First-principles data

Compound, Space group, Theory, Lowest optical phonon at the zone centre (negative if imaginary) [cm⁻¹]
monoclinic ordered WS1.5Te0.5, No. 10, PET-OMat-S+D3(BJ) (machine-learned potential), 21.62